r2SCAN+U gives triclinic WAs$_2$O$_7$ in P1 an energy above competing phases of 83 meV/atom.
HSE06 gives Cu2BeSiSe2S2 in P1 a net magnetic moment of 0.00 μB/atom.
r2SCAN gives monoclinic Ga$_2$Cu$_2$Li$_4$Cs$_4$Se$_5$S$_3$(001) surface in P2 a surface energy of 0.33 J/m2.
r2SCAN+rVV10 gives rhombohedral Th$_3$As$_4$ in R$\bar{3}$m a volume of 27.9 Å³/atom.